K$_{2}$NaRhCl$_{6}$ in P$\bar{3}$m1, trigonal / r2SCAN+rVV10 / modulus of the sodium nuclear quadrupole coupling e²Qq/h: 1.30 MHz / highest ν$_{NQR}$(Na): 0.648 MHz / rhodium electric field gradient (V$_{zz}$): 0.81 ×10²¹ V/m² / Rh quadrupolar asymmetry parameter η$_{Q}$: 0.00 / chlorine electric field gradient (V$_{zz}$): 17.8 ×10²¹ V/m² / Cl quadrupolar asymmetry parameter η$_{Q}$: 0.04
CaGeIrO$_{5}$ in C2/c, monoclinic / r²SCAN / modulus of the germanium nuclear quadrupole coupling e²Qq/h: 12.9 MHz / highest ν$_{NQR}$(Ge): 2.14 MHz
Ba$_{2}$ScZrS$_{6}$ in P2$_{1}$/c, monoclinic / r2SCAN+rVV10 / modulus of the scandium nuclear quadrupole coupling e²Qq/h: 0.442 MHz / highest ν$_{NQR}$(Sc): 0.091 MHz / zirconium electric field gradient (V$_{zz}$): -0.23 ×10²¹ V/m² / Zr quadrupolar asymmetry parameter η$_{Q}$: 0.29 / modulus of the zirconium nuclear quadrupole coupling e²Qq/h: 0.985 MHz / highest ν$_{NQR}$(Zr): 0.291 MHz
Ti$_{2}$Nb$_{8}$Mo in C2/m, monoclinic / r²SCAN / modulus of the molybdenum nuclear quadrupole coupling e²Qq/h: 1.22 MHz / highest ν$_{NQR}$(Mo): 0.336 MHz
SrAlH$_{5}$ in Pbcm, orthorhombic / r²SCAN / modulus of the aluminum nuclear quadrupole coupling e²Qq/h: 9.30 MHz / highest ν$_{NQR}$(Al): 2.77 MHz
CsNaSeO$_{4}$ in P6$_{3}$, hexagonal / r²SCAN / modulus of the sodium nuclear quadrupole coupling e²Qq/h: 1.27 MHz / highest ν$_{NQR}$(Na): 0.635 MHz / selenium electric field gradient (V$_{zz}$): 0.47 ×10²¹ V/m² / Se quadrupolar asymmetry parameter η$_{Q}$: 0.00
Sr$_{2}$NiPd$_{4}$Ge$_{3}$ in P$\bar{4}$m2, tetragonal / r²SCAN / modulus of the nickel nuclear quadrupole coupling e²Qq/h: 5.74 MHz / highest ν$_{NQR}$(Ni): 3.13 MHz
K$_{3}$TiOF$_{5}$ in Cm, monoclinic / r²SCAN / modulus of the oxygen nuclear quadrupole coupling e²Qq/h: 1.66 MHz / highest ν$_{NQR}$(O): 0.490 MHz
Sr$_{2}$MgPt$_{4}$Al$_{3}$ in P$\bar{4}$m2, tetragonal / r²SCAN / modulus of the magnesium nuclear quadrupole coupling e²Qq/h: 5.27 MHz / highest ν$_{NQR}$(Mg): 1.58 MHz
NaTb(SO4)2·H2O in P3121 / r²SCAN / modulus of the hydrogen nuclear quadrupole coupling e²Qq/h: 0.289 MHz / highest ν$_{NQR}$(H): 0.225 MHz / sulfur electric field gradient (V$_{zz}$): -0.41 ×10²¹ V/m² / S quadrupolar asymmetry parameter η$_{Q}$: 0.80 / modulus of the sulfur nuclear quadrupole coupling e²Qq/h: 0.688 MHz / highest ν$_{NQR}$(S): 0.379 MHz
MgZr$_{4}$Zn$_{3}$ in P4/mmm, tetragonal / r²SCAN / modulus of the zirconium nuclear quadrupole coupling e²Qq/h: 4.06 MHz / highest ν$_{NQR}$(Zr): 1.11 MHz
La2Au2Bi in P4/mbm / r2SCAN+rVV10 / modulus of the bismuth nuclear quadrupole coupling e²Qq/h: 597 MHz / highest ν$_{NQR}$(Bi): 99.5 MHz